* 3C-SiC in #216, Cl substitutional on C, defect charge +1, concentration 1e20 cm⁻³, carrier-phonon scattering not included: PBEsol (partly with r2SCAN force constants) + T-matrix and Boltzmann transport (remark: the same calculation in r2SCAN missed its lab check on dopants that give free carriers; the defect's scattering is probably a little low; may not be converged in the phonon mesh; from a small supercell, whose images affect the defect strongly) lattice thermal conductivity at 300 K (free paths limited by boundaries to 20 nm) 28.2 W/(m K), lattice thermal conductivity at 300 K (free paths limited by boundaries to 100 nm) 59.1 W/(m K), lattice thermal conductivity at 300 K (free paths limited by boundaries to 1000 nm) 103 W/(m K)
* β-Ga2O3 in #12, S substitutional on O, O site (CN = 3, two octahedral Ga neighbors), charge state 0, defect density 1e20 cm^-3, mean over crystal directions: r2SCAN + T-matrix and Boltzmann transport (remark: this method missed its lab check) lattice thermal conductivity at 300 K (with only the defect's mass change) 18.5 W/(m K), lattice thermal conductivity at 300 K (with only the defect's force-constant change) 17.5 W/(m K)
* zincblende BP in #216, Zr substitutional on B, off-centre Zr configuration with q = +1, phonon–electron scattering omitted: r2SCAN + T-matrix and Boltzmann transport (remark: this method missed its lab check on dopants that give free carriers; rough, as it's largely extrapolated to long waves) lattice thermal conductivity at 300 K (1e21 defects/cm³) 37.8 W/(m K)
* cubic AlAs, Li substitutional on Al, defect charge -2, concentration 1e20 cm⁻³, carrier-phonon scattering not included: HSE06 (partly with r2SCAN force constants) + T-matrix and Boltzmann transport (remark: the same calculation in r2SCAN missed its lab check on dopants that give free carriers; the defect's scattering is probably a little low; the change in the bonds probably reaches beyond the atoms calculated) lattice thermal conductivity at 300 K (with only the defect's force-constant change) 37.1 W/(m K)
* alpha-Al2O3 in #167, P interstitial defect, defect charge +3, conc. 1E20 cm-3, w/o free-carrier scattering, directional avg.: HSE06 (partly with r2SCAN force constants) + T-matrix and Boltzmann transport (remark: the same calculation in r2SCAN missed its lab check on dopants that give free carriers; the defect's scattering is probably a little low) lattice thermal conductivity at 300 K (free paths limited by boundaries to 20 nm) 9.31 W/(m K), lattice thermal conductivity at 300 K (free paths limited by boundaries to 100 nm) 14.3 W/(m K), lattice thermal conductivity at 300 K (free paths limited by boundaries to 1000 nm) 21.3 W/(m K)
* w-AlN, Br substitutional on N, defect charge +2, conc. 1E20 cm-3, w/o free-carrier scattering, directional avg.: PBEsol (partly with r2SCAN force constants) + T-matrix and Boltzmann transport (remark: the same calculation in r2SCAN missed its lab check on dopants that give free carriers; the defect's scattering is probably a little low) lattice thermal conductivity at 300 K (with only the defect's force-constant change) 170 W/(m K)
* zinc-blende GaAs in F-43m, Mg on Ga's site, charge -1, no free-carrier scattering, 1e20 defects/cm³: HSE06 (partly with r2SCAN force constants) + T-matrix and Boltzmann transport (remark: the same calculation in r2SCAN missed its lab check on dopants that give free carriers) lattice thermal conductivity at 300 K (with only the defect's mass change) 40.0 W/(m K)
* cubic diamond (C), Li interstitial defect, defect charge +1, concentration 1e20 cm⁻³, carrier-phonon scattering not included: PBEsol (partly with r2SCAN force constants) + T-matrix and Boltzmann transport (remark: the same calculation in r2SCAN missed its lab check on dopants that give free carriers; from a small supercell, whose images affect the defect strongly) lattice thermal conductivity at 300 K (free paths limited by boundaries to 20 nm) 70.3 W/(m K), lattice thermal conductivity at 300 K (free paths limited by boundaries to 100 nm) 229 W/(m K), lattice thermal conductivity at 300 K (free paths limited by boundaries to 1000 nm) 649 W/(m K)
* GaInZnO4 in #160, Hf substitutional on Zn, ordered structure, charge state +2, phonon-carrier scattering neglected, defect concentration 1×10²⁰ cm⁻³, directionally averaged: PBEsol (partly with r2SCAN force constants) + T-matrix and Boltzmann transport (remark: the same calculation in r2SCAN missed its lab check on dopants that give free carriers; the defect's scattering is probably a little low; the real, disordered material conducts heat much less well) lattice thermal conductivity at 300 K (with only the defect's force-constant change) 21.1 W/(m K)
* β-Si3N4, O substitutional on N, N 2c site on the threefold axis, -1 charge state, free-carrier scattering neglected, directionally averaged: PBEsol (partly with r2SCAN force constants) + T-matrix and Boltzmann transport (remark: the same calculation in r2SCAN missed its lab check on dopants that give free carriers; the defect's scattering is probably a little low; this method makes the pure crystal's conductivity far too high) lattice thermal conductivity at 300 K (1e17 defects/cm³) 163 W/(m K), lattice thermal conductivity at 300 K (1e18 defects/cm³) 161 W/(m K), lattice thermal conductivity at 300 K (1e19 defects/cm³) 146 W/(m K), lattice thermal conductivity at 300 K (1e20 defects/cm³) 92.0 W/(m K), lattice thermal conductivity at 300 K (1e21 defects/cm³) 38.4 W/(m K)
* MgO in #225, Co substitutional on Mg, charge state +1, free-carrier scattering neglected: r2SCAN + T-matrix and Boltzmann transport (remark: this method missed its lab check on dopants that give free carriers; the defect's scattering is probably a little low) lattice thermal conductivity at 300 K (1e17 defects/cm³) 53.8 W/(m K), lattice thermal conductivity at 300 K (1e18 defects/cm³) 53.7 W/(m K), lattice thermal conductivity at 300 K (1e19 defects/cm³) 52.9 W/(m K), lattice thermal conductivity at 300 K (1e20 defects/cm³) 47.1 W/(m K), lattice thermal conductivity at 300 K (1e21 defects/cm³) 29.4 W/(m K)